DFT results

crystal, symmetry, case, functional, avg. NN distance rNN [angstrom], geometric slab thickness excluding atomic radii [angstrom], smallest interatomic separation [angstrom]
BiSeI, No. 62, "(010)-oriented surface, 8.5 Å film", r2SCAN, 2.774, 7.134, 2.656